formula, symmetry, case, functional, remark, result
rhombohedral AsC2OZr4, R-3m, -, LDA, -, DOS within ~0.2 eV of EF 0.387 states/eV per atom
trigonal intermetallic Pt2NiCuAl6, P3m1, in the unit cell of Pt2NiAgAl6, r2SCAN, -, DOS within ~0.2 eV of EF 0.192 states/eV per atom
monoclinic BiCrSb, C2/m, -, rev-vdW-DF2, doubtful: it relaxed to a cell whose proportions differ from the given one's by over 8%, DOS within ~0.2 eV of EF 0.697 states/eV per atom
monoclinic cadmium titanium vanadium oxide CdTiVO4, Cm, in the unit cell of MnTiVO4, EV93, -, DOS within ~0.2 eV of EF 0.295 states/eV per atom; electron spin polarization in an energy window around EF 41.53 %; maximum spin magnetic moment on a single atom 2.125 Bohr magnetons
monoclinic zirconium palladium silicide Zr2PdSi2, C2/m, -, PBEsol, -, DOS within ~0.2 eV of EF 0.445 states/eV per atom
orthorhombic intermetallic Hf2Zr4RuSn2, Amm2, -, rVV10, -, DOS within ~0.2 eV of EF 1.037 states/eV per atom
hcp Ru, P63/mmc, +1.12% shear strain between [1-100] and [0001], LDA, -, DOS within ~0.2 eV of EF 0.777 states/eV per atom; average Fermi velocity 6.707 10⁵ m/s; strain energy 1.115 meV/atom; shear stress component 2.428 GPa
tetragonal lead nickel bismuth fluoride PbNiBiF, P4/nmm, -, r2SCAN, -, DOS within ~0.2 eV of EF 0.601 states/eV per atom
tetragonal mercury gallium telluride HgGaTe2, I4/mcm, -, r2SCAN, -, DOS within ~0.2 eV of EF 0.461 states/eV per atom
cubic intermetallic TaPt3, Fm-3m, in the unit cell of TaCu3, r2SCAN, -, DOS within ~0.2 eV of EF 0.611 states/eV per atom; average Fermi velocity 5.246 10⁵ m/s
trigonal NbS2Se4Sn2, P3m1, -, WC, -, DOS within ~0.2 eV of EF 0.569 states/eV per atom
PdAgSn6, R-3, -, HSE06, -, DOS within ~0.2 eV of EF 0.326 states/eV per atom
NiIrSn8, C222, -, r2SCAN, doubtful, DOS within ~0.2 eV of EF 0.342 states/eV per atom
FeIn4, Im-3m, -, r2SCAN, doubtful, DOS within ~0.2 eV of EF 0.427 states/eV per atom; polycrystalline shear modulus in the Voigt-Reuss-Hill approximation 40.08 GPa; modulus of elasticity (Hill average) 97.79 GPa; polycrystalline Poisson's ratio ν (Hill average) 0.220; polycrystalline longitudinal elastic wave velocity vl 3.925 km s⁻¹; isotropic aggregate VS 2.351 km s⁻¹
tetragonal tungsten platinum nickel germanide WPtNi2Ge2, P4mm, -, optB88-vdW, -, DOS within ~0.2 eV of EF 0.689 states/eV per atom
Ti2NbPt3, Amm2, -, r2SCAN, -, DOS within ~0.2 eV of EF 0.730 states/eV per atom